formula, system, theory, remark, result
"elementary step *SiHN(CH₃)₂ → *SiN(CH₃)₂ + *H on the Si/Ti-terminated (131) facet of TiSi₂ (C54 structure, a < b < c)", -, rev-vdW-DF2, -, r(Si···H) of the scissile bond in the transition structure 3.17 Å; modulus of the imaginary harmonic frequency of the transition structure on a rigid slab 83 cm-1; net adsorbate charge at the transition state from Bader analysis -0.65 e; ZPE(TS) − ZPE(reactant state) -0.08 eV
"loss of one H atom from adsorbed SiH₃CH₃ to the surface, forming SiH₂CH₃* and H*, on Si-terminated NbSi₂(10-12)", -, rev-vdW-DF2, -, r(Si···H) of the scissile bond in the transition structure 1.96 Å; modulus of the imaginary harmonic frequency of the transition structure on a rigid slab 470 cm-1; net adsorbate charge at the transition state from Bader analysis -0.53 e; ZPE(TS) − ZPE(reactant state) -0.06 eV
SiH₃N(CH₃)₂(ad) → SiH₂N(CH₃)₂(ad) + H(ad) on Ni/Si-terminated NiSi(111) precovered with CH₂CHCH₂ at 1.7 × 10¹⁴ cm⁻², cell cross-section 1.16 nm^2, rev-vdW-DF2, -, r(Si···H) of the scissile bond in the transition structure 2.36 Å; modulus of the imaginary harmonic frequency of the transition structure on a rigid slab 271 cm-1; net adsorbate charge at the transition state from Bader analysis -0.28 e; ZPE(TS) − ZPE(reactant state) -0.05 eV
the reaction cyclo[CH(SiH)CHCHCHCH]* → cyclo[CH(Si)CHCHCHCH]* + H* on Co/Si-terminated CoSi(100), -, rev-vdW-DF2, -, r(Si···H) of the scissile bond in the transition structure 2.23 Å; modulus of the imaginary harmonic frequency of the transition structure on a rigid slab 242 cm-1; net adsorbate charge at the transition state from Bader analysis -0.02 e; ZPE(TS) − ZPE(reactant state) -0.06 eV
decomposition of adsorbed SiH₃CH₃ to adsorbed SiH₂CH₃ and adsorbed H on silicon-terminated TiSi(210) (indexed with b < c < a), -, rev-vdW-DF2, -, r(Si···H) of the scissile bond in the transition structure 2.15 Å; modulus of the imaginary harmonic frequency of the transition structure on a rigid slab 639 cm-1; net adsorbate charge at the transition state from Bader analysis -0.70 e; ZPE(TS) − ZPE(reactant state) -0.09 eV
"loss of one H atom from adsorbed SiH₂Cl to the surface, forming SiHCl* and H*, on Si-terminated TaSi₂(10-12)", -, rev-vdW-DF2, further bonds break past the saddle, r(Si···H) of the scissile bond in the transition structure 2.04 Å; modulus of the imaginary harmonic frequency of the transition structure on a rigid slab 391 cm-1; net adsorbate charge at the transition state from Bader analysis -0.75 e; ZPE(TS) − ZPE(reactant state) -0.07 eV
SiHCl(ads) → SiCl(ads) + H(ads) on Si-terminated PtSi(011) (axes b < a < c), -, rev-vdW-DF2, -, r(Si···H) of the scissile bond in the transition structure 1.96 Å; modulus of the imaginary harmonic frequency of the transition structure on a rigid slab 570 cm-1; net adsorbate charge at the transition state from Bader analysis -0.14 e; ZPE(TS) − ZPE(reactant state) -0.08 eV
SiH₄(a) + Cl(a) → SiH₃(a) + HCl(a) step at the silicon-terminated (011) plane of IrSi (indexed with b < a < c), -, rev-vdW-DF2, -, r(Si···H) of the scissile bond in the transition structure 1.96 Å; r(H···Cl) of the newly forming bond in the transition structure 1.59 Å; modulus of the imaginary harmonic frequency of the transition structure on a rigid slab 844 cm-1; net adsorbate charge at the transition state from Bader analysis -0.30 e; ZPE(TS) − ZPE(reactant state) -0.10 eV
"loss of one H atom from adsorbed SiH₃Cl to the surface, forming SiH₂Cl* and H*, on Si-terminated Mo₃Si(110)", -, rev-vdW-DF2, -, r(Si···H) of the scissile bond in the transition structure 2.34 Å; modulus of the imaginary harmonic frequency of the transition structure on a rigid slab 388 cm-1; net adsorbate charge at the transition state from Bader analysis -0.59 e; ZPE(TS) − ZPE(reactant state) -0.07 eV
"loss of one H atom from adsorbed SiHI to the surface, forming SiI* and H*, on Si-terminated CoSi₂(111)", -, rev-vdW-DF2, -, r(Si···H) of the scissile bond in the transition structure 2.26 Å; modulus of the imaginary harmonic frequency of the transition structure on a rigid slab 187 cm-1; net adsorbate charge at the transition state from Bader analysis -0.48 e; ZPE(TS) − ZPE(reactant state) -0.07 eV
H-elimination step SiHN(C(CH₃)(NCH₃))(CH₃)(ad) → SiN(C(CH₃)(NCH₃))(CH₃)(ad) + H(ad) on Ru(10-15), -, rev-vdW-DF2, -, r(Si···H) of the scissile bond in the transition structure 2.12 Å; modulus of the imaginary harmonic frequency of the transition structure on a rigid slab 401 cm-1; net adsorbate charge at the transition state from Bader analysis -0.19 e; ZPE(TS) − ZPE(reactant state) -0.04 eV
SiHCH₃(a) → SiCH₃(a) + H(a) on the Si-terminated (112) face of the tetragonal polymorph of WSi₂, -, rev-vdW-DF2, "the barrier may be too low, as DFT didn't follow the whole path", r(Si···H) of the scissile bond in the transition structure 2.03 Å; modulus of the imaginary harmonic frequency of the transition structure on a rigid slab 394 cm-1; net adsorbate charge at the transition state from Bader analysis -0.06 e; ZPE(TS) − ZPE(reactant state) -0.06 eV